Simulation summary

a free-standing (100) film of 6 cation layers cut from antipolar orthorhombic (Pbca) HfO2, indexed on a 10.0 × 5.2 × 5.0 Å cell, at -3% biaxial strain, bare | r²SCAN+rVV10 (remark: not checked against measurements; it may have no barrier to the lower form; only metastable; the k-mesh can miss a band edge) | ionisation energy (mean of both faces): 7.76 eV | electron affinity averaged over both surfaces: 3.58 eV | theoretical bandgap (counting any surface states): 4.18 eV